Q: What does r2SCAN meta-GGA give for K$_2$FeC$_4$O$_4$ [Fddd]?
A: The calculated band gap is 3.87 eV.

Q: What does r2SCAN meta-GGA give for a (111) slab of TcCd$_{11}$As$_{24}$ [C222] (remark: perhaps lowered by a distortion)?
A: The surface energy is 0.51 J/m2.

In experiments on SnS2 (P-3m1), the ionisation energy is 6.44 eV (single crystal, 300 K, slight surface contamination, possible band bending, XPS).
Q: What does r2SCAN meta-GGA give for a (111) slab of tin disulfide (SnS$_2$) [Fd$\bar{3}$m]?
A: The IP is 6.02 eV.

Task: estimate the r2SCAN meta-GGA result for Nb$_{54}$C [P4/mmm] (no spin).
Answer: V/N 17.9 Å^3/atom

Q: What does r2SCAN with the RPA's correction give for a neutral nitrogen vacancy ($\mathrm{V_{N}}$) in Ta$_4$N$_5$ [I4/m]?
A: The V_N formation energy (RPA-corrected) is 2.58 eV.

Q: What does r2SCAN meta-GGA give for Hf4Ru5In [P4/mmm]?
A: The modulus of rigidity is 105 GPa and the Young's modulus of elasticity is 268 GPa.

Task: estimate the r2SCAN meta-GGA result for PuPd$_7$ [Fm$\bar{3}$m].
Answer: largest site-resolved magnetic moment 4.29 μ_B, net magnetization 0.00 T, magnitude of the spin polarisation of the Fermi-level density of states 0.00 % and min(E$_{non}$-FM) − E$_{FM}$ -244 meV per magnetic atom

Task: estimate the r2SCAN meta-GGA result for Sc$_5$Pt$_2$Bi [I4/mcm].
Answer: K$_0$ 78 GPa

Q: What does r2SCAN meta-GGA give for a (011) slab of ZrTi$_7$Nb$_8$Sb$_8$O$_{48}$ [P1]?
A: The surface energy is 0.92 J/m2.

Q: What does r2SCAN meta-GGA give for zirconium silicon telluride (ZrSiTe) [P4/nmm]?
A: The total magnetic moment per atom is 0.00 Bohr magnetons per atom.

Q: What does r2SCAN meta-GGA give for Ru$_3$Pd [Fm$\bar{3}$m]?
A: The V/N is 14.3 Å^3/atom.

Task: estimate the r2SCAN+D4 result for a (100) slab of Zr$_5$Se$_8$ [Cm].
Answer: surface energy 0.13 J/m2